Formula & Case & Method & Remark & Calculated bandgap of the thin slab with surface states in the adsorbed-product configuration [eV] \\
\hline
H-terminated Si(100)-(2×1) (one H per dimer atom) & etch step H2O2(g) → H2O (near the surface, with no covalent bond to it) + O (on the site's neighbour Si and a further Si), with the surface's Si-Si and As-Si parted (the first reaction of H2O2 near the Si-Si back bond of (*Si)2(*SiH)SiH; doped with As; As in place of a subsurface Si, two bonds from the site), 1.18 nm² surface cell & HSE06-D3(BJ)//r²SCAN+rVV10 & for very heavy doping, and the dopant's effect is uncertain by about 0.1 eV; its k-points omit Γ, so the gap may be too wide & 1.00 \\